| crystal | symmetry | system | functional | remark | result |
|---|---|---|---|---|---|
| α-cristobalite SiO2(101) with a single-silanol density of 4.9 nm⁻² | - | gain peak (mostly the symmetric C-H stretch of CH3 bonded to N) in the infrared difference spectrum (after less before, reacting groups only, field normal to the surface, 20 cm-1 line width) of the step Hf-O-H* + Hf(NMe2)4 → Hf-O-Hf(NMe2)3* + HNMe2 (earlier: HfCl4 binds at O-H and loses Cl as HCl, then H2O replaces the grafted group's Cl with OH, releasing HCl (three times)), supercell cross-section 1.6 nm² | r2SCAN+rVV10 | not checked against measurements; the product may have lower forms | per-cell gain in infrared absorption intensity, given as that of one equally tall line 170 km/mol |
| clean Rh(111) single-crystal surface | - | ordered monolayer of the amine C8H19N (R-NH2 → RNH2*, R = octyl), 4.6 × 10¹⁴ molecules/cm², 2 per cell | r2SCAN+rVV10 on rev-vdW-DF2 geometries | this kind of calculation missed its lab check; such changes were mostly too negative | coating-induced work function change -3.15 eV |
| reaction Mo((CH3)3CN)2(N(CH3)2)2* → Mo((CH3)3CN)2(CH3NCH2)(N(CH3)2)* + H* on Si-terminated tetragonal MoSi2(112) precovered with 3.6 I per nm² | - | cell cross-section 1.65 nm^2 | rev-vdW-DF2 | this method missed its lab check on clean surfaces' barriers; it binds differently on the clean surface | transition-state energy relative to that on the clean surface, both referenced to the gas phase 0.74 eV |
| otherwise adsorbate-free Si(001)-(2×1) | - | reaction CH3* + H* → CH4(g) (recombinative desorption) at facing atoms of two dimer rows (Si-CH3 and Ge-H), slab area 2.36 nm² per cell | r2SCAN+rVV10 | this method missed its lab check on barriers; a bare dimer is flat rather than buckled in some state; a spin crossing wasn't calculated | E_a 2.58 eV |
| gaseous NbCl5(SMe2) | - | name: pentachloro(dimethyl sulfide)niobium | binary-encounter-Bethe (BEB) theory on Hartree-Fock orbitals with an ωB97M-V threshold | not checked against measurements | total electron ionization (EI) cross-section maximum 27.5 Å²; energy of the electron-impact ionisation cross-section maximum 72 eV |
| sapphire (Al2O3) | - | lanthanum substituting for aluminum, net magnetization 2 μB (q = +2), 1 μB (q = +1) | HSE06 | such values missed their lab check | Franck–Condon relaxation energy in charge state +2 after a vertical transition from charge state +1 0.92 eV; HR factor, q = +2, starting at the q = +1 geometry 15; ħΩ (charge +2, +2/+1 configuration coordinate) 46 meV; Franck–Condon relaxation energy in charge state +1 after a vertical transition from charge state +2 1.50 eV; HR factor, q = +1, starting at the q = +2 geometry 23; ħΩ (charge +1, +2/+1 configuration coordinate) 57 meV |
| Ir(C2H4)2(acac)/purge/NH3/purge cycle for thermal ALD of Ir on Ir(100) | - | doses: 10 Pa for 2 s then 100 Pa for 10 s, with 5 s purges, acac: acetylacetonate | a mean-field microkinetic model on RPBE//rev-vdW-DF2 (worse than guessing on published processes) | this model missed its lab check; the precursor already loosens a ligand as it lands; the model has no sink for the precursor's carbon, so any that stays limits growth; saturation is unsure, as dense layers rebuild the surface; no growth of Ir, with solid C favoured; that may be false, as this functional puts deposition too far uphill | net growth per cycle of iridium at a deposition temperature of 100 °C 0.00 atoms/nm²; net growth per cycle of iridium at a deposition temperature of 200 °C 0.00 atoms/nm²; net growth per cycle of iridium at a deposition temperature of 300 °C 0.00 atoms/nm² |
| a-In–Ga–Zn–O with cation ratio In:Ga:Zn = 3:2:1 | - | O atom (neighbours Ga at 1.86 Å (which has 5 O), In at 2.10 Å (6 O), In at 2.12 Å (6 O)), pristine, quenched model 7, 1 eV broadening, energies calibrated against the measured ZnO peak | r2SCAN with half a core hole | such values missed their lab check; a learned potential made the glass | E_onset (O K-edge, σ = 0.25 Mb) 531.90 eV; centre of gravity of the oxygen K-edge X-ray absorption spectrum over 528–548 eV 538.85 eV; O K-edge XAS peak position (1st of 3 peaks) 533.2 eV; hν at the 2nd of 3 O K-edge absorption maxima 535.3 eV; energy of the 3rd of 3 peaks in the O K-edge XAS spectrum 540.0 eV |
| reaction ZrCp2* + H* → Zr(Cp)* + CpH* on Al-terminated D023-ZrAl3(110) | - | - | RPBE//rev-vdW-DF2 | this method puts whole depositions too far uphill | ΔE of reaction with adsorbates at infinite separation -0.59 eV |
| Ru | P63/mmc | Mo-F pair (Mo on Ru's site and F off-centre on a vacant Ru site), 96-site supercell | r²SCAN | not checked against measurements; may include binding to the vacancy beside F; the interaction reaches far, so further shells and periodic images may matter; only an order of magnitude, with no vibrational entropy | equilibrium log₁₀[c_pair/(c_1 c_2)] in dilute solution at 100 °C (c_1 and c_2 for unpaired atoms, all concentrations per host atom) 6.7; equilibrium log₁₀[c_pair/(c_1 c_2)] in dilute solution at 400 °C (c_1 and c_2 for unpaired atoms, all concentrations per host atom) 3.9 |
| Ag | Fm-3m | substrate-free layer, 1.19 nm thick, parallel to the (111) plane, 5 layers of atoms, upper face decorated with ordered nitrogen adatoms (6.9 nm⁻²), J ∥ [10-1], T = 300 K | PBEsol on rescaled r2SCAN geometries | not checked against measurements; functionals differ widely on its moments | width-normalised Sharvin conductance G_Sh/W 8.44 G₀/nm; G_ballistic/A 0.559 ×10¹⁵ S/m²; ballistic conductance per unit area relative to bulk 0.605; CRTA conductivity divided by the bulk value at identical τ 0.365; ballistic conductance normalised by that of the bare film for the same transport direction 0.603 |
| bare NiO(100) | - | reaction Ni(tfac)2* + 2 H* (on O) → Ni vacancy holding 2 H + Ni(tfac)2(g) (tfac = trifluoroacetylacetonate) at a top Ni atom (originally bonded to 5 O), 1.38 nm² cell | HSE06-D3(BJ)//r2SCAN+rVV10 | not checked against measurements; another spin state is close in energy; crowded by its periodic images | desorption energy of the etching product 3.07 eV |
| the gas-phase ligand exchange Mo(CH2CHCH2)Cp(CO)2 + Al(CH3)3 → Mo(CH3)Cp(CO)2 + Al(CH2CHCH2)(CH3)2 | - | - | PW6B95-D3(BJ) on a saddle from the learned potential OrbMol-v2 | not checked against measurements; DFT didn't confirm this saddle | electronic energy of the transition state for step 1 of 2 on the singlet pathway relative to the separated reactants 110.8 kJ/mol |
| otherwise H-covered Si(001)-2×1 with unrebonded SB steps | - | reaction SiCl3* + H* → SiCl2* + HCl(g) (elimination from an adsorbed fragment; the group's Cl leaves with the other site's H) at two neighbouring atoms of a step's edge (Si-SiCl3 and Si-H), 4.73 nm² cell | rev-vdW-DF2//r2SCAN+rVV10 | not checked against measurements | ΔE_rxn (separated products, best site found) 2.15 eV |
| TiN(100) surface without adsorbates | - | reaction SiH3* → SiH2* + H* (further dissociation; following SiH3(NiPr2) → SiH3* + NiPr2*; the grafted Si is bonded to no atom of the surface), periodic surface cell, 1.16 nm² | r2SCAN+rVV10 | - | transition-state interatomic distance of the Si–H bond broken in the reaction 3.51 Å; minimum possible magnitude of the imaginary frequency at the saddle point 345 cm^-1 |
| IrSi | Pnma | neutral iridium vacancy, chemical potentials bounded by the elemental phases or spontaneous vacancy formation, competing compounds not considered | r²SCAN | not checked against measurements | formation energy under Ir-rich conditions 1.83 eV; formation energy under Si-rich conditions 0.37 eV |
| the gas-phase dissociation Pt(NH2)(acac) → Pt(NH2) + acac | - | acac: acetylacetonato | PBE0-D3(BJ)//ωB97X-D3(BJ) | not checked against measurements | bond dissociation energy D_0 3.53 eV |
| clean Si-Co-Si trilayer-terminated CoSi2(111) | - | Mo atom (bonded to 6 F) of intact adsorbed MoF6, 0.91 nm⁻² coverage | r2SCAN ΔSCF on r2SCAN+rVV10 geometries | not checked against measurements; partly dissociated, with a bond stretched by over 18%; at best metastable, as a reacted form is lower; about the mean of a spin-split line; less sure for a transition metal in a compound | Mo 3d5/2 BE shift from Mo with 6 bonded F neighbors in MoF6 vapor (WF of the adsorbate-free surface added) -9.13 eV; molybdenum 3d5/2 chemical shift (initial-state part, relative to molybdenum bonded to 6 F in MoF6 vapour, after adding the work function of the surface without adsorbates) -4.44 eV; final-state (FS) term of the Mo 3d5/2 CLS (ref. Mo bound to 6 F in MoF6 gas, adsorbate-free surface WF added) -4.69 eV |
| W2C | P-31m | platinum diffusion by exchange with a vacancy, on the W sublattice, in a pair with one W vacancy | RPBE on r2SCAN geometries | not checked against measurements; activation energies built on it missed their lab check | 3D migration barrier 2.89 eV |
| the reaction SiH3N(CH3)2* → N(CH3)2* + SiH3* on Si-terminated TaSi2(10-12) precovered with 7.9 CH3O per nm² | - | 1.53 nm² cell | RPBE//rev-vdW-DF2 | the surface itself rearranges; the layer rearranges into a lower form than its reference; an adsorbed state may be short-lived; it may split as it lands; the layer has a lower arrangement that the search missed; counts from the reactant's rearranged layer; the top may be too high, as its layer is in a higher form than the reactant's; the search may have missed a lower arrangement of the layer; may include a further rebuilding of the surface; only an estimate, as no saddle converged; the reactant is unbound in this method, so this means little | E_a from the adsorbed reactant 2.93 eV |
| SiO2 on (001)-oriented Si (structure model 3) | - | Si dangling bond (backed by three Si, a centre of the Pb family) near the interface, 0.9 Å into the Si from interface 1, total charge 0, reaction: Si-H + H′2 → Si-H′ + HH′ | HSE06 + transition-state theory with a kT/h prefactor | one path at one site in one model; this method missed its lab check | log10 of the ZPE-corrected forward rate constant in s⁻¹ at 125 °C -19.3; log10 of the ZPE-corrected forward rate constant in s⁻¹ at 400 °C -5.9; log10 of the backward rate constant in s⁻¹, including ZPE correction, at 125 °C -17.6; log10 of the backward rate constant in s⁻¹, including ZPE correction, at 400 °C -4.9 |
| surface reaction cyclo[CH(SiI2)CHCHCHCH](ads) → cyclo[CH(SiI)CHCHCHCH](ads) + I(ads) on Ti5Si3(0001) with mixed Si/Ti termination | - | - | harmonic transition-state theory on RPBE//rev-vdW-DF2 | the surface itself rearranges; the program warned about an electronic state | log10 k_fwd (s⁻¹) at 200 °C 6.9; log10 k_fwd (s⁻¹) at 300 °C 7.9; log10 k_fwd (s⁻¹) at 400 °C 8.7 |
| In2O3 (cubic, Ia-3) with a substitutional I content of 9.5×10²⁰/cm³ (2.08% of O lattice sites) | - | periodic charge-neutral doping, pristine r2SCAN lattice constants, SOC not included | LAK on r2SCAN geometries | the same calculation in HSE06 missed its lab check | Burstein–Moss shift of the undoped host at the same electron concentration in the rigid-band approximation 1.184 eV; m*_opt (undoped host, rigid bands, same electron concentration) 0.392 m_e; unscreened ħω_p (undoped host, rigid bands, same electron concentration) 1.83 eV |
| beta-Ga2O3 | C2/m | interstitial C, charge +1, spin 1/2, about C1 symmetry, nucleus: O with 1 C at 1.40 Å and 2 Ga at 1.93 to 2.10 Å, 1.4 Å from the atom with the most spin | r2SCAN on HSE06 geometries | this charge is never the stable one; the sign means little, as η is near 1 | oxygen-17 quadrupole coupling constant (QCC) -6.88 MHz |